Ca$_3$Pt$_3$Ga$_8$ in #12 by DFT-r2SCAN => mean Bader charge (Ca) 1.37 e, mean Bader charge (Pt) -1.47 e, mean Bader charge (Ga) 0.04 e
BaMg$_3$In$_3$ in #59 by DFT-r2SCAN => mean Bader charge (Ba) 1.18 e, mean Bader charge (Mg) 1.37 e, mean Bader charge (In) -1.76 e
SrPuBr6 in R-3 by r2SCAN+U => mean Bader charge (Sr) 1.62 e, mean Bader charge (Pu) 2.13 e, mean Bader charge (Br) -0.63 e
Pt$_3$Zn$_2$Ga in #65 by DFT-r2SCAN => mean Bader charge (Pt) -0.73 e, mean Bader charge (Zn) 0.66 e, mean Bader charge (Ga) 0.87 e
MgPd9Al2 in P4/mmm by DFT-r2SCAN => mean Bader charge (Mg) 1.62 e, mean Bader charge (Pd) -0.57 e, mean Bader charge (Al) 1.77 e
YRhCu$_4$ in #216 by DFT-r2SCAN => mean Bader charge (Y) 1.69 e, mean Bader charge (Rh) -0.78 e, mean Bader charge (Cu) -0.23 e
Sr2Rh3PdSb4 in P-4m2 by DFT-r2SCAN => mean Bader charge (Sr) 1.42 e, mean Bader charge (Rh) -0.80 e, mean Bader charge (Pd) -0.56 e, mean Bader charge (Sb) 0.03 e
La$_3$Co$_4$Ga$_4$ in #217 by DFT-r2SCAN => mean Bader charge (La) 1.32 e, mean Bader charge (Co) -0.44 e, mean Bader charge (Ga) -0.55 e